Relaxed structures from a DFT study of the gas-phase reaction Mo((CH3)3CN)2(N(CH3)2)2 + SiH3OH → Mo((CH3)3CN)2(N(CH3)2)(OSiH3) + HN(CH3)2; second reactant: a molecular model of a lone silanol, in its smallest model, surface modeled: silica

They can include metastable forms and fragments. Learned potentials proposed many of the starting structures.

The products' complex (12 C, 34 H, 1 Mo, 4 N, 1 O and 1 Si atoms, singlet), relaxed in ωB97X-D3(BJ):
53
pbc="F F F"
Mo 0.054 -0.582 -0.226
C -2.789 1.116 -2.492
H -2.197 0.825 -3.372
H -3.354 0.235 -2.151
H -3.507 1.895 -2.797
C -1.878 1.639 -1.371
C -2.73 2.077 -0.17
H -2.091 2.401 0.664
H -3.389 2.914 -0.454
H -3.356 1.244 0.181
C -1.038 2.816 -1.889
H -0.367 2.481 -2.694
H -0.426 3.245 -1.083
H -1.692 3.609 -2.284
N -1.007 0.571 -0.937
C 3.054 1.188 2.004
H 3.799 0.526 1.535
H 3.566 2.106 2.335
H 2.646 0.678 2.89
C 1.93 1.519 1.01
C 2.515 2.171 -0.25
H 3.023 3.117 -0.002
H 1.718 2.377 -0.978
H 3.244 1.495 -0.724
C 0.898 2.439 1.673
H 0.082 2.658 0.97
H 0.464 1.951 2.559
H 1.36 3.39 1.985
N 1.289 0.276 0.631
C -0.85 -1.543 2.502
H 0.194 -1.276 2.7
H -1.492 -0.896 3.134
H -1.015 -2.588 2.835
N -1.163 -1.37 1.1
C -2.574 -1.558 0.829
H -2.79 -1.427 -0.24
H -2.899 -2.578 1.115
H -3.2 -0.84 1.398
C 2.263 -2.747 1.48
H 2.8 -1.794 1.586
H 1.66 -2.904 2.385
H 2.993 -3.575 1.411
N 1.388 -2.679 0.313
C 0.576 -3.882 0.143
H 1.183 -4.806 0.12
H 0.012 -3.805 -0.798
H -0.144 -3.953 0.971
O 0.72 -1.443 -1.884
H 1.946 -2.548 -0.524
Si 0.251 -1.111 -3.402
H 1.088 -1.895 -4.356
H -1.172 -1.49 -3.636
H 0.4 0.331 -3.746

The reactants' complex (12 C, 34 H, 1 Mo, 4 N, 1 O and 1 Si atoms, singlet), relaxed in ωB97X-D3(BJ):
53
pbc="F F F"
Mo -0.583 -0.682 0.319
C -2.743 1.843 -2.058
H -2.987 2.831 -2.479
H -3.626 1.466 -1.518
H -2.526 1.154 -2.889
C -1.536 1.938 -1.113
C -0.301 2.435 -1.875
H 0.573 2.475 -1.209
H -0.062 1.752 -2.705
H -0.48 3.44 -2.29
C -1.86 2.866 0.066
H -1.005 2.919 0.756
H -2.088 3.883 -0.29
H -2.729 2.485 0.625
N -1.269 0.612 -0.599
C 1.21 0.826 3.523
H 0.287 1.426 3.494
H 0.997 -0.11 4.062
H 1.975 1.386 4.085
C 1.697 0.528 2.098
C 1.974 1.828 1.334
H 2.774 2.402 1.829
H 2.284 1.598 0.304
H 1.069 2.451 1.301
C 2.962 -0.343 2.127
H 3.289 -0.566 1.099
H 3.78 0.179 2.649
H 2.764 -1.292 2.649
N 0.666 -0.228 1.422
C -0.287 -2.123 -2.313
H -0.79 -1.219 -2.684
H 0.488 -2.418 -3.047
H -1.031 -2.943 -2.275
N 0.314 -1.862 -1.013
C 1.118 -2.98 -0.535
H 0.506 -3.885 -0.355
H 1.897 -3.243 -1.276
H 1.619 -2.71 0.405
C -3.388 -1.554 0.886
H -3.481 -1.103 -0.111
H -3.804 -2.578 0.843
H -4.007 -0.968 1.593
N -1.996 -1.579 1.307
C -1.826 -2.155 2.631
H -0.768 -2.139 2.923
H -2.177 -3.204 2.651
H -2.406 -1.592 3.387
O 2.435 -0.13 -1.679
H 1.664 -0.679 -1.391
Si 2.765 -0.119 -3.282
H 1.6 0.333 -4.097
H 3.896 0.818 -3.5
H 3.151 -1.47 -3.784
